Simulation summary

gaseous SiMe3(hfac), name: (hexafluoroacetylacetonato)trimethylsilane by binary-encounter-Bethe (BEB) theory on Hartree-Fock orbitals with an ωB97M-V threshold (remark: not checked against measurements) -> electron-impact total ionization cross section (TICS) at 100 eV 25.5 Å², electron-impact total ionization cross section (TICS) at 200 eV 22.1 Å², electron-impact total ionization cross section (TICS) at 500 eV 13.9 Å², electron-impact total ionization cross section (TICS) at 1000 eV 8.72 Å²
gaseous Nb(O)H(OiPr)2, name: hydridodiisopropoxooxoniobium by binary-encounter-Bethe (BEB) theory on G0W0 levels//ωB97X-D3(BJ) (remark: not checked against measurements) -> electron-impact total ionization cross section (TICS) at 100 eV 26.7 Å², electron-impact total ionization cross section (TICS) at 200 eV 21.7 Å², electron-impact total ionization cross section (TICS) at 500 eV 13.0 Å², electron-impact total ionization cross section (TICS) at 1000 eV 7.91 Å²
gaseous MgHCl, name: chlorohydridomagnesium by binary-encounter-Bethe (BEB) theory on G0W0 levels//ωB97X-D3(BJ) (remark: not checked against measurements) -> electron-impact total ionization cross section (TICS) at 100 eV 6.37 Å², electron-impact total ionization cross section (TICS) at 200 eV 4.67 Å², electron-impact total ionization cross section (TICS) at 500 eV 2.57 Å², electron-impact total ionization cross section (TICS) at 1000 eV 1.52 Å²
gaseous Ti(CF3)(OMe)3, name: trimethoxo(trifluoromethyl)titanium by binary-encounter-Bethe (BEB) theory on G0W0 levels//ωB97X-D3(BJ) (remark: not checked against measurements) -> electron-impact total ionization cross section (TICS) at 100 eV 23.0 Å², electron-impact total ionization cross section (TICS) at 200 eV 19.7 Å², electron-impact total ionization cross section (TICS) at 500 eV 12.3 Å², electron-impact total ionization cross section (TICS) at 1000 eV 7.65 Å²
gaseous TaF4(NH2), name: amidotetrafluorotantalum by binary-encounter-Bethe (BEB) theory on G0W0 levels//ωB97X-D3(BJ) (remark: not checked against measurements) -> electron-impact total ionization cross section (TICS) at 100 eV 11.0 Å², electron-impact total ionization cross section (TICS) at 200 eV 9.93 Å², electron-impact total ionization cross section (TICS) at 500 eV 6.46 Å², electron-impact total ionization cross section (TICS) at 1000 eV 4.09 Å²
gaseous SeF3, name: selenium trifluoride by binary-encounter-Bethe (BEB) theory on G0W0 levels//ωB97X-D3(BJ) (remark: not checked against measurements) -> electron-impact total ionization cross section (TICS) at 100 eV 6.98 Å², electron-impact total ionization cross section (TICS) at 200 eV 6.25 Å², electron-impact total ionization cross section (TICS) at 500 eV 4.05 Å², electron-impact total ionization cross section (TICS) at 1000 eV 2.56 Å²
gaseous Y(vinyl)Cl2, name: dichloro(vinyl)yttrium by binary-encounter-Bethe (BEB) theory on G0W0 levels//ωB97X-D3(BJ) (remark: not checked against measurements) -> electron-impact total ionization cross section (TICS) at 100 eV 15.9 Å², electron-impact total ionization cross section (TICS) at 200 eV 12.2 Å², electron-impact total ionization cross section (TICS) at 500 eV 7.02 Å², electron-impact total ionization cross section (TICS) at 1000 eV 4.22 Å²
gaseous Ta(O)H(OiPr)2, name: hydridodiisopropoxooxotantalum by binary-encounter-Bethe (BEB) theory on G0W0 levels//ωB97X-D3(BJ) (remark: not checked against measurements) -> electron-impact total ionization cross section (TICS) at 100 eV 26.6 Å², electron-impact total ionization cross section (TICS) at 200 eV 21.6 Å², electron-impact total ionization cross section (TICS) at 500 eV 12.9 Å², electron-impact total ionization cross section (TICS) at 1000 eV 7.87 Å²